First-principles data

crystal; symmetry; system; method; remark; result
ordered Hf0.75Zr0.25O2; I-42m; point defect N_O, site 8i at 0.25 0.25 0.1; DFT-HSE06; further charges may be stable; "transition level above valence band (+3/+1) 2.05 eV; transition level below conduction band (+3/+1) 4.12 eV; transition level above valence band (+1/-1) 2.49 eV; transition level below conduction band (+1/-1) 3.69 eV"
YAM (Y4Al2O9); -; point defect Y_i; r²SCAN with HSE06 band edges; -; "unpaired electrons (charge +3) 0.00; unpaired electrons (charge +2) 1; unpaired electrons (charge +1) 0.00; unpaired electrons (charge 0) 1; unpaired electrons (charge -1) 0.00; unpaired electrons (charge -2) 1"
metacinnabar (HgS); -; neutral point defect V_Hg, Hg-rich; r²SCAN+rVV10; -; formation energy 2.19 eV
Sc2IrPt; P4/mmm; (001) facet, Sc termination above Ir; DFT-r2SCAN; -; work function 3.81 eV
Ag2InGaS4; I-4; (102) surface, ending in S over Ag2InGaS3, from the bulk band edges; DFT-HSE06; -; ionization energy 6.47 eV
rutile TiO2; P42/mnm; interstitial Al; DD-RSH-CAM; -; emission width at 300 K (hole capture at charge +2) 0.71 eV
UCu2Ge2; I4/mmm; (101) facet, Cu termination above Ge and, on the other side, U termination above Cu; DFT-r2SCAN; -; "mean surface energy 1.55 J/m²; mean tensile surface stress averaged over directions 0.6 N/m"
C; Fd-3m; C_i-Ge_C; DFT-HSE06; Ge_C–C_i(-2) may not be converged; "transition level above valence band (-1/-2) 5.20 eV; transition level below conduction band (-1/-2) 0.11 eV"
Zn2AsPO7; Cm; (010) facet, Zn termination above O, from the bulk band edges; DFT-r2SCAN; -; electron affinity 3.64 eV
Sr2CeO4; Pbam; (010) facet, O termination above Sr, from the bulk band edges; DFT-HSE06; -; ionization energy 4.99 eV
CuAu-ordered GaAs0.5P0.5; -; point defect V_As, in the growth that favours it most; r²SCAN with HSE06 band edges; -; formation energy with Fermi level at valence band top (charge -3) 6.86 eV
InAsS3; Cmc21; point defect V_S, site 4a at 0 0.08 0.34; DD-RSH-CAM; further charges may be stable; "transition level above valence band (+2/0) 1.20 eV; transition level below conduction band (+2/0) 0.35 eV; transition level above valence band (0/-1) 1.29 eV; transition level below conduction band (0/-1) 0.26 eV; transition level above valence band (-1/-2) 1.30 eV; transition level below conduction band (-1/-2) 0.25 eV"